DFT results

one Ca atom on suspended single-layer 1H-MoS<sub>2</sub> containing one Mo vacancy, at its most stable site; r2SCAN+rVV10; vertical distance from the sheet midplane: 0.00 Å; Bader partial charge of calcium: 1.35 e; m<sub>Hirshfeld</sub>(Ca): 0.09 μB; N↑ − N↓: 2 μB; distance of closest approach between Ca and S atoms: 2.64 Å; distance of closest approach between Ca and Mo atoms: 3.29 Å